{"compound": "substitutionally In-doped MgZnO2 (Pmc21, 12.5% of Mg sites, 2.6×10²¹ cm⁻³)", "system": "ordered-alloy model without spin-orbit coupling, periodic arrangement of neutral dopant atoms, undoped bulk r2SCAN cell dimensions", "method": "LAK on r2SCAN geometries", "remark": "the same calculation in HSE06 missed its lab check", "m*_e,opt [m_0]": 0.664, "bare free-carrier plasmon energy [eV]": 2.35}
{"compound": "cubic BN (F-43m) doped with O on 6.25% of the N sites (5.3×10²¹ cm⁻³)", "system": "periodic neutral impurities, r2SCAN lattice of the undoped host, spin-orbit coupling neglected", "method": "DFT (r2SCAN)", "remark": "the same calculation in HSE06 missed its lab check; the mass is rough, as the band is strongly mixed", "m*_e,opt [m_0]": 0.485, "bare free-carrier plasmon energy [eV]": 3.89}
{"compound": "2H-phase WSe2 (P63/mmc) with 6.25% substitution of Br for Se (dopant density 2.0×10²¹ cm⁻³)", "system": "periodically doped bulk layered solid, neutral dopants, cell held at the pristine r2SCAN+rVV10 size and shape, no spin-orbit interaction", "method": "r2SCAN on r2SCAN+rVV10 geometries", "remark": "the same calculation in HSE06 missed its lab check; the band is ill-defined at some k-points; the mass is rough, as the band is strongly mixed; the sampled k-points may miss some valleys", "m*_e,opt [m_0]": 0.755, "bare free-carrier plasmon energy [eV]": 1.92}
{"compound": "CdTe (F-43m) with Br replacing 6.25% of the Te atoms (9.0×10²⁰ cm⁻³)", "system": "neutral dopants in a periodic supercell, lattice constants fixed at the undoped r2SCAN+rVV10 values, without SOC", "method": "DFT (r2SCAN)", "remark": "the same calculation in HSE06 missed its lab check; the sampled k-points may miss some valleys", "m*_e,opt [m_0]": 0.376, "bare free-carrier plasmon energy [eV]": 1.82}